Relaxed structures from a DFT study of the gas-phase oxidative addition RhH(PF3)3 + NH3 → RhH2(NH2)(PF3)3

They can include metastable forms and fragments. Learned potentials proposed many of the starting structures.

A free molecule (9 F, 4 H, 1 N, 3 P and 1 Rh atoms, triplet), relaxed in ωB97X-D3(BJ):
18
pbc="F F F"
Rh 0.085 0.379 -0.248
F -3.034 -0.648 -0.158
P -1.839 -0.171 0.734
F -1.91 -1.304 1.811
F -2.587 0.938 1.536
F 2.34 1.428 1.928
P 0.945 1.74 1.285
F 0.167 2.083 2.604
F 1.243 3.202 0.83
F 2.939 -1.139 0.254
P 1.424 -1.392 -0.009
F 1.179 -2.444 1.124
F 1.566 -2.396 -1.203
H -0.715 1.633 -0.861
H 1.18 0.959 -1.274
N -0.838 -0.848 -2.421
H -0.674 -1.727 -2.926
H -1.471 -0.293 -3.008

The reactants' complex (9 F, 4 H, 1 N, 3 P and 1 Rh atoms, singlet), relaxed in ωB97X-D3(BJ):
18
pbc="F F F"
Rh 0.045 0.056 -0.288
F 0.285 -2.867 -1.789
P 0.937 -1.895 -0.746
F 1.073 -2.927 0.446
F 2.402 -2.014 -1.293
F -2.553 1.784 -1.343
P -2.063 0.404 -0.783
F -3.117 0.269 0.39
F -2.81 -0.484 -1.838
F 2.834 1.791 -0.521
P 1.364 1.78 0.024
F 1.69 2.187 1.518
F 0.978 3.208 -0.499
H 0.285 0.346 -1.799
N -0.295 -0.357 1.861
H 0.019 -1.289 2.111
H 0.206 0.301 2.448
H -1.279 -0.292 2.099
